Computed values

With GGA-PBEsol, we obtain for Fe$_{2}$Mn (0001) [P$\bar{3}$m1] (6.0 Å thick) (remark: not the ground state; doubtful) a ⟨d$_{NN}$⟩ of 2.398 Å, a film thickness (nucleus to nucleus) of 3.894 Å and a shortest interatomic contact of 2.398 Å.